{"compound": "yttrium scandate", "space_group": "P2₁/m", "method": "HSE06 hybrid DFT", "calculated band gap [eV]": 5.76, "experiment": "YScO3 (amorphous): band gap 6.0 eV (film)"}